At the HSE06 level, trigonal GaAl$_5$SbAs$_5$ in P3m1 (-4.5% biaxial strain in the (0001) plane, other dimensions held) (remark: without LO-TO splitting) shows a highest phonon wavenumber at q = 0 (without LO–TO splitting) of 431 cm-1.
At the HSE06 level, Ge2Sn5C in Pmm2 shows a N(E) within ~0.2 eV of E$_F$ of 0.123 states/eV per atom.
At the r²SCAN+SOC level, tetragonal AgPt$_5$ in P4/mmm shows a ΔE$_f$ of 0.0 eV atom⁻¹.
At the HSE06 level, Ir (+1.6% uniaxial strain along [110], other dimensions held) shows a N(E) within ~0.2 eV of E$_F$ of 0.737 states/eV per atom and an average v$_F$ of 9.361 10⁵ m/s.